Crystal; Symmetry; Functional; net magnetic moment μ [Bohr magnetons per atom]
Ni5CoSe8; #216; r2SCAN; 0.02